{"compound": "α-aluminium oxide", "system": "iridium interstitial (Ir_i), net spin moment: 0 μB for charge +3, 1 μB for charge +2, metastable defect configuration for charge +2", "method": "HISS", "remark": "the same atoms are lower as another defect; from an extrapolated curve; such barriers missed their lab check, and real ones can be far lower", "classical capture barrier from the configuration-coordinate curves (electron capture at charge +3) [eV]": 0.73}
{"compound": "single W-for-Se substitution in a freestanding 2H-WSe2 monolayer strained in plane to ε_xx = ε_yy = +2%", "method": "r²SCAN+rVV10", "remark": "such values missed their lab check", "transition level above valence band (+2/+1) [eV]": -0.50, "transition level below conduction band (+2/+1) [eV]": 1.96, "transition level relative to the vacuum level (+2/+1) [eV]": -5.94, "transition level above valence band (+1/0) [eV]": 0.42, "transition level below conduction band (+1/0) [eV]": 1.04, "transition level relative to the vacuum level (+1/0) [eV]": -5.02}
{"compound": "Si–O bond breaking mediated by two HF in the SiO2 model compound Si(OH)2F-OSiH3 in water", "system": "with 3 extra waters treated explicitly, 1 mol L⁻¹ preassembled etchant, via an associative path other than the lowest path identified", "method": "LC-ωPBE-D3(BJ)/SMD//B3LYP-D4", "remark": "this method missed its lab check", "Gibbs energy barrier at 25 °C (largest rise from the reactants or any minimum reached first) [kJ/mol]": 55.3}
{"compound": "otherwise clean (2×4)-reconstructed (001) surface of InP with mixed dimers", "system": "reaction H* → H(g) (desorption of a radical) at a surface In atom, adjacent to a bare phosphorus site, in-plane cell area 2.77 nm²", "method": "r²SCAN+rVV10", "remark": "not checked against measurements", "desorption energy [eV]": 1.53}
{"compound": "bare W(110) versus amorphous Si3N4 with 4.3 NH2 and 4.3 NH per nm²", "system": "initial uptake of Mo(CO)6 after the inhibitor iodoethane (100 Pa; a full layer wherever it stays), precursor at 10 Pa", "method": "transition-state theory on optB88-vdW//r²SCAN+rVV10 (no better than guessing on published processes)", "remark": "r2SCAN+rVV10 missed its lab check on sticking probabilities; first steps on ideal surfaces, not a film's selectivity; one patch of a glass that a learned potential made; the slab has a lower form; this approach missed its lab check on selectivity; uptake on W(110) is rough", "log10 of the uptake rate on W(110) over that on Si3N4 (150 °C)": 1.7, "log10 of the uptake rate on W(110) over that on Si3N4 (250 °C)": 0.2}
{"compound": "amorphous phase of In-Ga-Zn-O with 2:1:1 cation stoichiometry", "system": "In atom (bonded to 4 O at 2.01 to 2.19 Å), quenched, defect-free, sample ID 7", "method": "HSE06 on r²SCAN geometries", "remark": "such values missed their lab check, which had only other elements; a learned potential made the glass", "quadrupole coupling C_Q of ¹¹⁵In [MHz]": 370}
{"compound": "single gas-phase pair of neutral V and Rh atoms", "system": "lowest electronic state found, head-on collision, vs. center-of-mass energy", "method": "scalar-relativistic PBE0", "remark": "not checked against measurements", "distance of closest approach (at 1000 eV) [Å]": 0.595, "distance of closest approach (at 3000 eV) [Å]": 0.4113}
{"compound": "substitutional Hf on one Si site 4.4 Å below the Si-terminated (112) surface of tetragonal MoSi2", "method": "r²SCAN+rVV10 on rescaled rev-vdW-DF2 geometries", "remark": "the same calculation in rev-vdW-DF2 missed its lab check on pure metals", "substitution energy (Hf taken from solid Hf, Si returned to solid Si) [eV]": 1.15}
{"compound": "clean Si(001)-2×1, with one P atom just under the site", "system": "reaction SiH4(g) → SiH3* + H* (dissociative adsorption) at the two atoms of one dimer (bare Si and bare Si), 2.36 nm² cell", "method": "RPBE//r²SCAN+rVV10", "remark": "not checked against measurements", "adsorption energy before reaction (negative if bound) [eV]": 0.09, "reaction energy (from the separated reactants to the product) [eV]": -1.71}
{"compound": "amorphous In-Zn oxide (In:Zn = 1:3)", "system": "O atom (bonded to 1 In and 3 Zn; 2.81 Å from the defect) at interstitial H (charge -1; as H on metal; nearest metals Zn at 1.7 Å, Zn at 1.8 Å, In at 2.7 Å, Zn at 2.7 Å and Zn at 2.9 Å)", "method": "DFT-r2SCAN", "remark": "such values missed their lab check; a learned potential made the glass; usually not the lowest form at this charge", "quadrupole coupling C_Q of ¹⁷O [MHz]": 1.63, "field-gradient asymmetry η": 0.13}
{"compound": "β-Si3N4(0001) with 6.0 × 10¹⁴ OH/cm² and 6.0 × 10¹⁴ NH/cm²", "system": "etch step (*N)2(*NH)SiF + H2O(g) → (*N)2SiF(OH)···*NH2 (H2O adding across the Si-N back bond (to *NH)), cell area 1.50 nm²", "method": "rev-vdW-DF2//r²SCAN+rVV10", "remark": "r2SCAN+rVV10 missed its lab check on barriers; the surface is metastable, as it has a lower form", "activation barrier (from the adsorbed state) [eV]": 1.78, "transition-state energy (relative to the separated reactants) [eV]": 1.24, "reverse barrier [eV]": 0.68}
{"compound": "the Σ5 (310)[001] symmetric tilt grain boundary in bcc Mo", "system": "pulled along its normal at 0 K with the lateral lattice held, 26-site bicrystal 3.2 Å across at its narrowest with boundaries 13 Å apart, 450 eV cutoff", "method": "RPBE", "remark": "not checked against measurements; usually a few % past an instability", "ideal tensile strength (the highest normal stress) [GPa]": 30.1}